r²SCAN, for one domain at 0 K predicts that Na3Sm2B3O9 (Ima2) has a magnitude of d_33 along [001] of 4.1 pC/N.
HSE gives AcBO3 (P2_1/m) a calculated lowest direct bandgap of 6.40 eV.
HSE06+D3 predicts that FeOCl-type titanium nitride iodide has a calculated band gap E_g of 0.48 eV.
GGA-PBEsol gives Fe4VMgSi2 (P4/mmm) a total magnetic moment per atom of 0.00 Bohr magnetons per atom.
r²SCAN+rVV10 predicts that NiAs-type scandium monotelluride has a minimum plasma frequency over all directions of 2.76 eV, a maximum directional plasma frequency ω_p,max of 3.96 eV, a √⟨v_F²⟩ of 3.83 10⁵ m/s, a bulk resistivity times mean free path, ρ_0λ of 19.1 10⁻¹⁶ Ω m², a minimum ρλ over the transport axes of 12.4 10⁻¹⁶ Ω m² and a ρλ along the worst axis of 26.2 10⁻¹⁶ Ω m².
r²SCAN gives PtPdMo (Imm2) a calculated band gap E_g of 0.00 eV.
r²SCAN gives KBeVO4 (I-4) a volumetric mass density of 2.59 g cm⁻³, an energy above the convex hull of competing phases of -8 meV atom⁻¹ and a crystal binding energy relative to isolated atoms of 5.63 eV per atom.
rev-vdW-DF2 gives CdHg2Br6 (C222) a volumetric mass density of 5.50 g cm⁻³.